When NaCo2InSe4 (P-3m1) is calculated with r2SCAN+rVV10, the enthalpy of formation is -0.61 eV atom⁻¹. When GdLuO3 (Pnma, no. 62) is calculated with GGA-PBE, the enthalpy of formation is -3.43 eV atom⁻¹. When Rb2FeCl5 (Cm, no. 8) is calculated with r2SCAN+U+rVV10, the enthalpy of formation is -1.67 eV atom⁻¹. We ran GGA-PBE on Zr3FeB4 (Pmmm, no. 47) and found that its enthalpy of formation is -0.76 eV atom⁻¹. When Cs2Ga2U3O13 (R-3m, no. 166) is calculated with r2SCAN+U, the enthalpy of formation is -2.75 eV atom⁻¹. When Nb3Te (Pm-3n, no. 223) is calculated with r²SCAN, the enthalpy of formation is -0.23 eV atom⁻¹. When K2Mn3S4 (C222, no. 21) is calculated with GGA-PBE, the enthalpy of formation is -0.94 eV atom⁻¹. When NaB2F7 (C2, no. 5) is calculated with r²SCAN, the enthalpy of formation is -3.11 eV atom⁻¹. We ran rev-vdW-DF2 on InTeI (P21/c, no. 14) and found that its enthalpy of formation is -0.39 eV atom⁻¹. We ran r2SCAN+D4 on C4S6 (P-1, no. 2) and found that its enthalpy of formation is 0.27 eV atom⁻¹. We ran HSE on SrAl2O(BO3)2 (R-3c, no. 167) and found that its enthalpy of formation is -2.96 eV atom⁻¹. When Co6Ge (C2/m) is calculated with r²SCAN, the enthalpy of formation is 0.01 eV atom⁻¹.